Simulation summary

## amorphous SiO2 with 4.1 OH per nm², reaction O-H* + CoCp(CO)2 → O-Co(CO)2* + CpH (CoCp(CO)2 = dicarbonyl(cyclopentadienyl)cobalt) at a full inhibitor layer of acetic acid (bound by AcOH + OH* → C2H3O2* + H2O; 3.4 per nm²), less one molecule per cell,, 1.45 nm² cell
r2SCAN+rVV10 results
remark: one patch of a glass that a learned potential made; the slab has a lower form
QTAIM charge of the reacting O atom at the transition state: -1.46 e
QTAIM charge of the reacting H atom at the transition state: 0.41 e
QTAIM charge of the reacting Co atom at the transition state: 0.83 e
QTAIM charge of the reacting C atom at the transition state: -0.16 e

## amorphous HfO2 with 6.7 OH/nm², reaction O-[C6H12BO2]* + HfCl4 → O-HfCl3* + [C6H12BO2]Cl at a full inhibitor layer of pinacolborane (bound by HBpin + H* → BC6H12O2* + H2; 3.3 per nm²), cell footprint 1.19 nm²
r2SCAN+rVV10 results
remark: a surface atom is drawn up, over an unknown barrier; an unconfirmed saddle; includes a rearrangement of the surface; one patch of a glass that a learned potential made; other bonds change too
QTAIM charge of the reacting O atom at the transition state: -1.31 e
QTAIM charge of the reacting B atom at the transition state: 2.33 e
QTAIM charge of the reacting Hf atom at the transition state: 2.60 e
QTAIM charge of the reacting Cl atom at the transition state: -0.73 e